formula  space group  functional  high-frequency dielectric constant ε∞ (r2SCAN)  experimental value
lithium barium fluoride  Pm-3m  r2SCAN  2.50  -
Mg2AsN3  Cmc21  r2SCAN  4.41  -
CsCl-type cesium iodide  Pm-3m  r2SCAN  3.20  electronic permittivity 3 (table mostly at 300 K)
hexagonal Li3P  P63/mmc  r2SCAN  6.08  -
BaLu2O4  Cmcm  r2SCAN  4.09  -
lithium perrhenate  I-4  r2SCAN  2.08  -
AsSeI  P3m1  r2SCAN  13.51  -
double perovskite cesium sodium lanthanum chloride  -  r2SCAN  2.66  -